| Crystal | Method | DOS near EF (about ±0.2 eV) [states/eV per atom] | Fermi velocity averaged over the Fermi surface [10⁵ m/s] |
|---|---|---|---|
| face-centered tetragonal indium | GGA-PBEsol | 0.442 | 15.16 |